At the r²SCAN level, Ta solute at the fcc Ir Σ5 (001) twist grain boundary (Ir-site substitution at the site of greatest compression, GB area per solute 0.74 nm²) (remark: this method missed its lab check) shows a segregation energy ΔE_seg from a bulk Ir substitutional site (negative if bound) of 0.16 eV.
At the RPBE level, silicon at the coincidence-lattice interface between the (111) face of Ir and the (001) face of TiN (areal solute density 1/1.02 nm⁻², commensurate 16:11 surface cells, θ = 4.3°, ε(TiN) = 3.6%, 0.3%) (remark: not checked against measurements; an idealized interface, with no sites tried inside the TiN) shows a solute binding energy at the most stable site relative to a substitutional site in bulk Ir, negative if bound of -0.57 eV.